First-principles data

Pb₃Sn₂Se₄Te [Cm, No. 8], Pb_{Sn}× defect (next to 6 Se), relative to the pure elements, supercell of 30 atoms / GGA-PBEsol / formation energy: -0.2 eV
IrTe₅ (iridium telluride) [C2/m, No. 12] / PET-OMat-S (machine-learned potential) / formation enthalpy: -0.1 eV per atom
Hf2SSe3 [P2/m], As substituting for S, 1 in 4 / r²SCAN+D3(BJ)-ATM / energy of substitution: 2.8 eV
Hf₂TaSe₆ (hafnium tantalum selenide), V_{Hf}× defect in a sheet, relative to the pure elements, supercell of 27 atoms / r²SCAN+SOC (remark: doubtful: it includes the strain energy of another functional's geometry) / formation energy: 5.3 eV